First-principles data

Q: What does HISS give for MoCoGa [F$\bar{4}$3m, #216]?
A: The calculated minimum direct energy gap is 0.644 eV and the m$_h$* (harmonic average over directions) is 0.134 m_0.

Task: estimate the MS-PBEl result for Hf substituting for Sr in SrMgAuAg [R3m] (1 in 13) (remark: doubtful: it includes the strain energy of another functional's geometry).
Answer: substitution energy E$_{sub}$ 2.02 eV

Q: What does r2SCAN give for a (110) film of TaAuAg (about 8 Å thick, with Mg for the outermost Ag)?
A: The workfunction is 4.33 eV.

Task: estimate the HISS+SOC result for a thin film exposing the (100) face of AuIn$_3$ (thickness of about 10 Å, with substitution of the outermost In by Cu) (remark: doubtful: the cells may differ in a second way, such as a distortion that only some of them made, so their differences needn't come from the stated change).
Answer: average DOS within approximately ±0.2 eV of the Fermi level 0.391 states/eV per atom

Task: estimate the LAK result for beta-ZnMoO$_4$.
Answer: calculated maximum gap around the Fermi energy 2.634 eV and calculated energy separation between the highest filled and lowest empty states 2.634 eV
As measured, it has a band gap of 3.22 eV (wolframite).

Q: What does r²SCAN+D3(BJ) give for a freestanding sheet of Ga$_6$Te$_4$SeS [Cm, #8] (thickness 1 layer)?
A: The m$_h$* (harmonic average over directions) is 0.527 m_0.

Q: What does MACE-MPA-0 (machine-learned potential) give for BaSnCuSe$_3$ [P2$_1$/m, #11]?
A: The atomic volume is 28.4 Å^3/atom.

Task: estimate the r2SCAN result for Mg$_5$ZnO$_6$ [R32, #155].
Answer: a 6.024 Å and cell length c 12.65 Å